{"formula": "WTi2IrO8", "sg": "Cmm2", "case": "+0.75% uniaxial strain along [001]", "xc": "PET-OMAD-S (machine-learned potential)", "volume [Å³ per atom]": 10.7}
{"formula": "BaCu2O3", "sg": "Cmmm", "case": "-0.5% biaxial strain in the (001) plane", "xc": "r2SCAN meta-GGA", "volume [Å³ per atom]": 14.9}